MnCoNi₆ [P4/mmm], under biaxial strain of +1.5% in the (001) plane by PBE -> calculated VBM–CBM gap 0.00 eV
Zr₂Ga [I4/mcm], using the Zr₂Ni cell parameters by PBEsol -> calculated VBM–CBM gap 0.00 eV [measured: unstrained Zr2Ga (C16, I4/mcm): band gap 0 eV (a metal, no gap)]
Zr₃VN [Cmcm], using the Zr₃AlN cell parameters by PBEsol -> calculated VBM–CBM gap 0.00 eV
Cs₃RbClI₃ [R3̄m], under biaxial strain of +2% in the (101̄0) plane by PBEsol -> calculated VBM–CBM gap 3.61 eV